{"formula": "Sr2RhPd3Sb4", "sg": "No. 115", "xc": "r2SCAN", "interband imaginary permittivity ε″ at 3 eV": 6.8, "interband imaginary permittivity ε″ at 5 eV": 7.8}
{"formula": "SrZnIn3", "sg": "No. 63", "xc": "r2SCAN", "interband imaginary permittivity ε″ at 3 eV": 16, "interband imaginary permittivity ε″ at 5 eV": 3.7}